DFT results

Compound & Space group & Method & Remark & Result \\
\hline
Ba2HFI2 & P-4m2, No. 115 & optB88-vdW & doubtful & hole mass (harmonic mean over directions) 2.056 m_e \\
Li2SrSe2 & P-3m1 & r²SCAN+rVV10 & - & hole mass (harmonic mean over directions) 0.553 m_e \\
Y3ScS6 & Cm & DFT (LDA) & - & hole mass (harmonic mean over directions) 1.031 m_e \\
MgHgZn2Te4 & Cm & DFT-PBEsol & - & hole mass (harmonic mean over directions) 0.165 m_e; shear modulus (Hill average) 16.66 GPa; Young's modulus (Hill average) 44.34 GPa; Poisson's ratio (Hill average) 0.330; longitudinal speed of sound in a polycrystal 3.357 km/s; transverse speed of sound in a polycrystal 1.690 km/s \\